Calculated properties

AlN (aluminum nitride), calcium-zinc pair (Ca<sub>Al</sub>–Zn<sub>Al</sub>), charge -1, spin 1/2, about Cs symmetry, nucleus: Al with 4 N at 1.88 to 1.90 Å, 3.21 Å from the atom with the most spin by DD-PBE0 on HSE06 geometries -> quadrupole coupling constant C<sub>Q</sub>(²⁷Al) 2.12 MHz, integrated spin magnetization in the atom's Voronoi volume -0.001 electrons
α-aluminum oxide, iridium replacing aluminum, charge -1, spin 1/2, about C1 symmetry, nucleus: Al with 6 O at 1.82 to 2.03 Å, 2.75 Å from the atom with the most spin by DD-PBE0 on HSE06 geometries -> quadrupole coupling constant C<sub>Q</sub>(²⁷Al) -2.15 MHz, integrated spin magnetization in the atom's Voronoi volume -0.001 electrons